Computed values

formula & space group & case & functional & remark & result \\
\hline
rutile TiO$_2$ & - & vacant O site ($\mathrm{Va_{O}}$), spin-polarized, total moment 0 μB at charge state +2 and 1 μB at charge state +1 & DD-r2SCAN & depends on the cell's size; the host also self-traps holes; such values missed their lab check & vertical emission energy if radiative (hole capture at charge +1) 2.28 eV \\
β-Si3N4(0001) with 6.0 NH2 and 6.0 NH per nm² & - & etch step (*N)2(*NH)Sn(NH2) + HCl(g) → (*N)2(*NH)SnCl + NH3(g) (HCl replacing NH2; Sn in place of the reacting Si atom), 1.50 nm² cell & r2SCAN+rVV10 & this method missed its lab check on barriers; a higher saddle may lie on the way; the saddle covers only a later part of the step; the saddle covers only part of the step & reverse barrier (from the adsorbed products) 0.18 eV \\
amorphous GaZnO_x (Ga/Zn = 1/2) & - & O atom (bonded to 1 Ga and 2 Zn; to 2 Ga and 2 Zn without the defect; 3.40 Å from the defect) at an O vacancy (charge 0; the missing O was bonded to 2 Ga and 1 Zn; nearest metals Zn at 1.5 Å, Ga at 1.9 Å, Ga at 2.4 Å, Zn at 3.2 Å and Zn at 3.4 Å) & r2SCAN meta-GGA & such values missed their lab check; a learned potential made the glass & quadrupole coupling C_Q of ¹⁷O 3.42 MHz; field-gradient asymmetry η 0.56 \\
wurtzite GaN & #186 & Be atom occupying a Ga lattice site next to a Sc atom occupying a Ga lattice site ($\mathrm{Be_{Ga}}$–$\mathrm{Sc_{Ga}}$), charge 0, Cs symmetry, local vibrational mode: the highest of 5 & r2SCAN meta-GGA & - & isotope shift of the harmonic wavenumber (¹⁵N in place of ¹⁴N at an N 1.67 Å from the defect's Be) -4.6 cm-1 \\
the aqueous cleavage of the Si-Si bond of SiHF2-SiH3 (a cluster model of silicon) by acid hydrolysis with H3O⁺ & - & 3 further explicit waters, etchant at 1 mol/L, associative path & ωB97M-V/C-PCM//B3LYP-D4 & this method missed its lab check; probably too high, as the hydronium must stay beside the bond & Gibbs energy of the reactant complex relative to the separated reactants (25 °C) 40.2 kJ/mol; Gibbs energy of the first transition state relative to the separated reactants (Si-O forms and H transfer, 25 °C) 127.6 kJ/mol; Gibbs energy of the intermediate relative to the separated reactants (adduct, 25 °C) 95.7 kJ/mol; Gibbs energy of the second transition state relative to the separated reactants (Si-Si breaks and H transfer, 25 °C) 182.1 kJ/mol; Gibbs energy of the product complex relative to the separated reactants (25 °C) -65.4 kJ/mol \\
α-Al2O3 & R-3c & C on O's site next to interstitial Cu, charge +1, spin 1, about C1 symmetry, nucleus: C with 1 Cu at 1.89 Å and 4 Al at 1.97 to 2.11 Å, part of the defect and with the most spin & PBEsol on HSE06 geometries & - & isotropic ¹³C hyperfine coupling a 23.1 MHz; axial ¹³C hyperfine coupling b (A∥ = a + 2b) 21.8 MHz; net spin on the atom (in its Voronoi cell) 0.888 electrons \\
O vacancy near the interface of nitrided SiO2 on 4H-SiC(11-20) & - & distance to interface 1 = 5.3 Å, in a-SiO$_2$, Si coordination number 2 & HSE06 hybrid DFT & one site in one model; a metastable level; this method missed its lab check & transition level above valence band of 4H-SiC (+2/+1) 0.13 eV; transition level below conduction band of 4H-SiC (+2/+1) 3.01 eV; transition level above valence band of amorphous SiO2 (+2/+1) 2.69 eV; transition level below conduction band of amorphous SiO2 (+2/+1) 4.78 eV \\
Si(111) surface with each outermost Si atom capped by one Cl atom & - & surface Cl atom (bonded to Si of the adsorbate; 3.0 Å above the adsorbate-free surface's top heavy atom) beside reacted Si2H6 (split into SiH3 (on Si) and ClH3Si (with Cl from the slab, with no bond to the surface)), adsorbed at a surface density of 0.87 × 10¹⁴ per cm² & r2SCAN ΔSCF on r2SCAN+rVV10 geometries & its lab check passed, but had no case like this; other products may be lower & core-level Cl 2p3/2 binding energy (from the vacuum level of the adsorbate-free surface, calibrated to one measured line) 205.23 eV \\
hydroxylated m-ZrO$_2$($\bar{1}$11) surface bearing 2.3 terminal and 2.3 bridging OH plus 2.3 H$_2$O per nm² & - & reaction O-H* + ZrCp(NMe2)3 → O-Zr(C5H5)(NMe2)2* + HNMe2 (first ligand exchange), cell cross-section 1.33 nm² parallel to the surface & rev-vdW-DF2//r2SCAN+rVV10 & r2SCAN+rVV10 missed its lab check on barriers; a lower path may exist & activation barrier (from the adsorbed state) 0.19 eV; transition-state energy (relative to the separated reactants) -0.70 eV; reverse barrier (from the adsorbed products) 0.32 eV \\
reaction AlH(N(CH3)2)2* → AlH(N(CH3)2)* + N(CH3)2* on Al/Cu-terminated θ-CuAl2(101) & - & - & rev-vdW-DF2 & this method puts whole depositions too far uphill & reaction energy (each species adsorbed separately) 0.11 eV \\
amorphous InGaZnO4 & - & O atom (of a hydroxyl; neighbours Zn at 2.03 Å (which has 4 O), Zn at 2.07 Å (5 O), In at 2.35 Å (6 O); H at 0.970 Å; 0.97 Å from the defect) at interstitial H (charge +1; as a hydroxyl; nearest metals In at 2.5 Å, Zn at 2.5 Å, Zn at 2.5 Å, Ga at 2.8 Å and Zn at 3.1 Å) & HSE06 on r2SCAN geometries & such values missed their lab check; a learned potential made the glass & quadrupole coupling C_Q of ¹⁷O -5.98 MHz; field-gradient asymmetry η 0.31 \\
SiF$_3$CH$_3$ + Al(CH$_3$)$_3$ → SiF$_2$(CH$_3$)$_2$ + Al(CH$_3$)$_2$F (gas-phase ligand exchange) & - & - & ωB97X-D3(BJ) & - & reaction entropy at 298 K and 1 bar 9.6 J/(mol K); zero-point contribution to the reaction enthalpy 2.9 kJ/mol \\
MoP & #187 & Ge impurity, Δμ$_i$ ≤ 0 and vacancy E$_f$ ≥ 0 as the only bounds on the rich limits, no limits from other compounds & optB86b-vdW on r2SCAN geometries & the same calculation in r2SCAN missed its lab check & equilibrium activation energy of diffusion by P vacancies, from its most stable site (Mo-rich) 3.64 eV; equilibrium activation energy of diffusion by P vacancies, from its most stable site (P-rich) 5.01 eV \\
Ir & #225 & pair of substitutional manganese atoms on the Ir sublattice, supercell size 108 sites, actual separation 2.73 Å, lattice-site separation 2.72 Å, 4 shared neighboring host atoms, ↑↓ spin configuration & r2SCAN meta-GGA & - & magnetic moment of Mn 3.55 μB \\
amorphous InZnO_x (In/Zn = 1/1) & - & O atom (neighbours Zn at 1.95 Å (which has 4 O), Zn at 1.96 Å (4 O), In at 2.10 Å (3 O), In at 2.51 Å (5 O); 2.86 Å from the defect) at an O vacancy (charge 0; the missing O was bonded to 1 In and 2 Zn; nearest metals In at 1.2 Å, Zn at 1.8 Å, Zn at 1.8 Å, In at 3.4 Å and Zn at 3.5 Å), broadened by 1 eV, energy scale aligned to the experimental peak of ZnO & LAK with a full core hole on r2SCAN geometries & such values missed their lab check; a learned potential made the glass & onset of the O K-edge absorption (where the cross-section reaches 0.25 Mb) 531.50 eV; centroid of the O K-edge absorption (over 528 to 548 eV) 538.41 eV; peak energy of the O K-edge absorption (1st of 5 peaks) 532.7 eV; peak energy of the O K-edge absorption (2nd of 5 peaks) 534.4 eV; peak energy of the O K-edge absorption (3rd of 5 peaks) 536.9 eV; peak energy of the O K-edge absorption (4th of 5 peaks) 543.6 eV \\
five-coordinate site of α-AlF$_3$(01$\bar{1}$2) & - & ligand transfer F* + BBr3 → Br* + BFBr2, which hands Br to a top Al atom (originally bonded to 5 F), simulation cell with a 1.92 nm² cross-section parallel to the surface & r2SCAN+rVV10 & not checked against measurements; the ligand ends on another atom & reaction energy (from the most strongly bound state found to the separated products) 1.30 eV \\
0.25 ML O(hcp)/Ru(0001)-(2×2) & - & C atom (in C8H20N2Si; bonded to N and 3 C; C-N 1.47 Å, C-C 1.53 Å) of reacted SiH2(NHtBu)2 (split into C8H20N2Si (on O and Ru) and 2 × H (on Ru)), adsorbed at a surface density of 0.57 × 10¹⁴ per cm² & PBEsol ΔSCF on r2SCAN+rVV10 geometries & its lab check passed, but had no case like this; other products may be lower & core-level C 1s binding energy (from the Fermi level, calibrated to one measured line) 285.86 eV \\
zinc-blende InP & F-43m & Ga on P's site, in its lowest form at each charge & r2SCAN meta-GGA & the spin is unsure & transition level above valence band (0/-1) 0.56 eV; pressure coefficient of the transition level's height above the valence band (0/-1) -1 meV/GPa; pressure coefficient of the transition level's depth below the conduction band (0/-1) 87 meV/GPa \\
bare monoclinic HfO2(001) & - & F atom (bonded to 2 Hf of the surface) of reacted SiF4 (split into F3Si (on Hf and O) and F (on Hf)), coverage 0.95 per nm² & HSE06 ΔSCF on r2SCAN+rVV10 geometries & its lab check passed, but had no case like this; the surface is metastable, as it has a lower form; other products may be lower & core-level F 1s binding energy (from the vacuum level of the adsorbate-free surface, calibrated to one measured line) 690.54 eV \\
rhombohedral LaAlO$_3$ & #167 & Sc atom occupying an Al lattice site ($\mathrm{Sc_{Al}}$), spin-polarized, total moment 1 μB at charge state +1 and 0 μB at charge state 0 & DD-r2SCAN + one-dimensional multiphonon theory with HSE06 coupling & from an extrapolated curve; such values missed their lab check badly, and real capture can be far faster & direct multiphonon capture cross-section at 300 K (hole capture at charge 0) 1.3e-15 cm² \\
inward hopping of S at the Ta (110) facet & - & S coverage 1.6 atoms/nm², from the most stable surface site to the most stable subsurface site up to 2.15 Å deep & RPBE on rescaled rev-vdW-DF2 geometries & not checked against measurements; the saddle leads to a state with a displaced host atom & overall barrier (without zero-point energy) 3.40 eV \\
amorphous In-Ga-Zn oxide (In:Ga:Zn = 5:1:6) & - & In atom (bonded to 6 O at 2.12 to 2.30 Å), defect-free, quenched sample 5 & HSE06 on r2SCAN geometries & such values missed their lab check, which had only other elements; a learned potential made the glass & quadrupole coupling C_Q of ¹¹⁵In 132 MHz \\
one Se atom on free-standing monolayer h-BN with a single B vacancy whose 3 rim atoms are replaced by O & - & - & r2SCAN+rVV10 & bonds of the sheet break open; the atom probably desorbs more easily than it passes & zero-point correction to the barrier to pass through the sheet from where it lands 0.01 eV \\
the reaction (CH3)3CNH2* → (CH3)3CNH* + H* on Mo(110) precovered with 1.1 PhMe per nm² & - & 1.75 nm² cell & harmonic transition-state theory on r2SCAN+rVV10//rev-vdW-DF2 & the same calculation in rev-vdW-DF2 missed its lab check on clean surfaces' barriers; may be too fast, as any rise to the separated fragments isn't counted & log10 of the forward rate constant in s⁻¹ (200 °C) 8.0; log10 of the forward rate constant in s⁻¹ (300 °C) 8.8; log10 of the forward rate constant in s⁻¹ (400 °C) 9.4 \\